DFT results

Formula & Case & Functional & Remark & Result \\
\hline
reaction C2H6* → 2 CH3* on Al/Cu-terminated θ-CuAl2(101) & - & harmonic transition-state theory on optB88-vdW//rev-vdW-DF2 & the same calculation in rev-vdW-DF2 missed its lab check on barriers & base-10 logarithm of the forward reaction rate constant in s⁻¹ at 200 °C -11.6; base-10 logarithm of the forward reaction rate constant in s⁻¹ at 300 °C -7.3; base-10 logarithm of the forward reaction rate constant in s⁻¹ at 400 °C -4.3; log10 of the reverse reaction rate per site in s⁻¹ at unit coverages and 300 °C -7.7; log₁₀ of the surface reaction probability per collision from the gas phase at 300 °C -19.0 \\
reaction Sc(acac)3* → Sc(CH3C(O)CHC(CH2)O)(acac)2* + H* on Al/Sc-terminated Al3Sc(111) precovered with 3.4 C2H5 per nm² & 2.03 nm² cell, acac: acetylacetonate & harmonic transition-state theory on rev-vdW-DF2 & this method missed its lab check on clean surfaces' barriers; the layer rearranges into a higher form than its reference, and a lower one may exist; may be too fast, as any rise to the separated fragments isn't counted & base-10 logarithm of the forward reaction rate constant in s⁻¹ at 200 °C 3.9; base-10 logarithm of the forward reaction rate constant in s⁻¹ at 300 °C 5.7; base-10 logarithm of the forward reaction rate constant in s⁻¹ at 400 °C 6.9 \\
surface reaction HCOOH(ads) → HCO(ads) + OH(ads) on PF3-covered Ru(0001) (2.9 PF3 per nm²) & cell cross-section 1.02 nm^2 & harmonic transition-state theory on RPBE//rev-vdW-DF2 & - & base-10 logarithm of the forward reaction rate constant in s⁻¹ at 200 °C 4.1; base-10 logarithm of the forward reaction rate constant in s⁻¹ at 300 °C 5.5; base-10 logarithm of the forward reaction rate constant in s⁻¹ at 400 °C 6.5; log10 of the reverse reaction rate per site in s⁻¹ at unit coverages and 300 °C 6.2 \\
CH3N(CH)CH2(ads) → CH3N(CH)CH(ads) + H(ads) on the Pt(111) surface & - & harmonic transition-state theory on optB88-vdW//rev-vdW-DF2 & the same calculation in rev-vdW-DF2 missed its lab check on barriers & base-10 logarithm of the forward reaction rate constant in s⁻¹ at 200 °C 5.9; base-10 logarithm of the forward reaction rate constant in s⁻¹ at 300 °C 7.2; base-10 logarithm of the forward reaction rate constant in s⁻¹ at 400 °C 8.0; log10 of the reverse reaction rate per site in s⁻¹ at unit coverages and 300 °C 7.2 \\
CHCHCCHCHCHCC* + O* → CHCHCCCHCHCC* + OH* on Rh(100) & - & harmonic transition-state theory on RPBE//rev-vdW-DF2 & - & log10(k_f/s⁻¹) at 200 °C, per site at unit coverages -0.4; log10(k_f/s⁻¹) at 300 °C, per site at unit coverages 1.9; log10(k_f/s⁻¹) at 400 °C, per site at unit coverages 3.6; log10 of the reverse reaction rate per site in s⁻¹ at unit coverages and 300 °C 0.8 \\
decomposition of CH3CH2OH* to CH3CHOH* + H* over Ir(111) in the presence of coadsorbed cyclopentadienyl (Cp) at 1.9 nm⁻² & cell cross-section 1.61 nm^2 & harmonic transition-state theory on optB88-vdW//rev-vdW-DF2 & the same calculation in rev-vdW-DF2 missed its lab check on clean surfaces' barriers; the layer has a lower arrangement that the search missed & base-10 logarithm of the forward reaction rate constant in s⁻¹ at 200 °C 5.8; base-10 logarithm of the forward reaction rate constant in s⁻¹ at 300 °C 7.0; base-10 logarithm of the forward reaction rate constant in s⁻¹ at 400 °C 7.9; log10 of the reverse reaction rate per site in s⁻¹ at unit coverages and 300 °C 5.5 \\
elementary step SiH4* → SiH3* + H* on the Co/Si-terminated CoSi(100) surface precovered by 3.2 Me-amd nm⁻² & 1.56 nm² cell, Me-amd: N,N'-dimethylacetamidinate & harmonic transition-state theory on r2SCAN+rVV10//rev-vdW-DF2 & the same calculation in rev-vdW-DF2 missed its lab check on clean surfaces' barriers; it may split as it lands; the layer has a lower arrangement that the search missed; the slab's lower magnetic state isn't used & base-10 logarithm of the forward reaction rate constant in s⁻¹ at 200 °C 9.5; base-10 logarithm of the forward reaction rate constant in s⁻¹ at 300 °C 10.2; base-10 logarithm of the forward reaction rate constant in s⁻¹ at 400 °C 10.7 \\
elementary step Al(CH3)2ClI(ads) + ZrI3(ads) → Zr(CH3)I3(ads) + Al(CH3)ClI(ads) on Al-terminated D0_23 ZrAl3(110) & - & harmonic transition-state theory on rev-vdW-DF2 & this method missed its lab check on barriers; the barrier may be too low, as DFT didn't follow the whole path & log10(k_f/s⁻¹) at 200 °C, per site at unit coverages 2.0; log10(k_f/s⁻¹) at 300 °C, per site at unit coverages 3.8; log10(k_f/s⁻¹) at 400 °C, per site at unit coverages 5.0; log10 of the reverse reaction rate per site in s⁻¹ at unit coverages and 300 °C -1.6 \\